{"compound": "Ru2TaIn", "space_group": "P4/mmm", "method": "r2SCAN", "⟨ε2^inter⟩ (800–2500 nm)": 16}
{"compound": "Y4Pd2InGe4", "space_group": "C2/m", "method": "r2SCAN", "⟨ε2^inter⟩ (800–2500 nm)": 23}
{"compound": "Nb6FeAl2", "space_group": "P-62m", "method": "r2SCAN", "⟨ε2^inter⟩ (800–2500 nm)": 43}
{"compound": "SrMgPdGe2", "space_group": "I-4m2", "method": "r2SCAN", "⟨ε2^inter⟩ (800–2500 nm)": 22}
{"compound": "HfRhPtAl", "space_group": "I-4m2", "method": "r2SCAN", "⟨ε2^inter⟩ (800–2500 nm)": 28}
{"compound": "ScZr2TaC4", "space_group": "P2/m", "method": "r2SCAN", "⟨ε2^inter⟩ (800–2500 nm)": 24}
{"compound": "HfRuRhZn", "space_group": "Pmmm", "method": "r2SCAN", "⟨ε2^inter⟩ (800–2500 nm)": 28}
{"compound": "Zr5Ti5Ge6", "space_group": "Amm2", "method": "r2SCAN", "⟨ε2^inter⟩ (800–2500 nm)": 28}
{"compound": "Nb5Ru6Au", "space_group": "Immm", "method": "r2SCAN", "⟨ε2^inter⟩ (800–2500 nm)": 42}
{"compound": "Sc4SbS2", "space_group": "Cmcm", "method": "r2SCAN", "⟨ε2^inter⟩ (800–2500 nm)": 33}
{"compound": "LaPt2As2", "space_group": "P4/nmm", "method": "r2SCAN", "⟨ε2^inter⟩ (800–2500 nm)": 31}
{"compound": "Mg4GaSi3", "space_group": "Pmm2", "method": "r2SCAN", "⟨ε2^inter⟩ (800–2500 nm)": 13}